DFT results

With r2SCAN+rVV10, we obtain for a lone Zr ad-atom on Al(111) a shortest interatomic distance to Al at the top of the lowest hopping barrier of 2.57 angstrom, a perpendicular height at the transition state for the most favourable hop, referenced to the clean surface's highest atom of 1.90 angstrom and an unsigned Hirshfeld spin moment of the adatom in the transition state for the easiest hop of 0.87 μB.